Within r²SCAN, orthorhombic GaPdLu (Pnma, orthorhombic) is found to have a spectral width of the hyperbolic regime of 0.00 eV and an avg. Im ε_inter for λ from 800 to 2500 nm of 39.
La4Al (I4/m) was studied in r²SCAN, where its spectral width of the hyperbolic regime equals 0.00 eV and its avg. Im ε_inter for λ from 800 to 2500 nm equals 59.
monoclinic Hg2K2Rb2O (C2/m, monoclinic) was studied in r²SCAN, where its spectral width of the hyperbolic regime equals 0.86 eV and its avg. Im ε_inter for λ from 800 to 2500 nm equals 7.7.
trigonal Cu2MgSrGe2 (P-3m1, trigonal) was studied in r²SCAN, where its spectral width of the hyperbolic regime equals 0.00 eV and its avg. Im ε_inter for λ from 800 to 2500 nm equals 18.
Within r²SCAN, orthorhombic Ga4PtNiY2 (Amm2, orthorhombic) is found to have a spectral width of the hyperbolic regime of 0.00 eV and an avg. Im ε_inter for λ from 800 to 2500 nm of 25.
Within r²SCAN, hexagonal SnHgSr (P63mc, hexagonal) is found to have a spectral width of the hyperbolic regime of 0.00 eV and an avg. Im ε_inter for λ from 800 to 2500 nm of 18.
tetragonal Ga2PtPdSr (P4/nmm, tetragonal) was studied in r²SCAN, where its spectral width of the hyperbolic regime equals 0.00 eV and its avg. Im ε_inter for λ from 800 to 2500 nm equals 41.
Within r²SCAN, triclinic SnIn6Ag (P-1, triclinic) is found to have a spectral width of the hyperbolic regime of 0.00 eV and an avg. Im ε_inter for λ from 800 to 2500 nm of 80.